Simulation summary

[rev-vdW-DF2] adsorbed SiH on Mo(111): adsorbate net charge from Bader charge analysis = -0.57 e, ΔΦ_ads at an area of 1.2 nm² per adsorbate = 0.12 eV, highest unscaled harmonic adsorbate frequency ω_max = 1258 cm^-1
[DFT (PBEsol)] LiCu₂Sn in P6₃/mmc, geometry optimized at the r²SCAN level: ballistic conductance per unit area across the (0001) plane = 0.588 ×10¹⁵ S/m², ballistic conductance per unit area across the (101̄0) plane = 0.544 ×10¹⁵ S/m², ballistic conductance per unit area across the (112̄0) plane = 0.544 ×10¹⁵ S/m², ballistic conductance per unit area across the (101̄1) plane = 0.561 ×10¹⁵ S/m²
[DFT-LDA] wurtzite GaN with Zn on 8.33% of the cation sites and O on 8.33% of the anion sites, no applied stress, one quasirandom Ga₄₄Zn₄N₄₄O₄ supercell, single-domain homogeneous reversal by way of the h-BN-type structure (remark: not checked against measurements): switching barrier Eb = 439.1 meV per formula unit, energy of the switched state referenced to the as-built state, dopants staying on the same sites = 0.1 meV per formula unit
[r²SCAN-D4/SMD//B3LYP-D4] aqueous cleavage of the Si-N bond of SiCl(OH)2-NHSiH3 (a cluster model of nitride with leftover Cl) by F⁻, 3 additional explicit water molecules, 1 M etchant, associative mechanism (remark: this method missed its lab check; the change with temperature is unreliable; a lower path may exist; ωB97M-V's Si-N barriers are far below those from measured etch rates): lg(k/s⁻¹) per bond from Eyring theory at 80 °C and c(etchant) = 1 mol/L = 1.8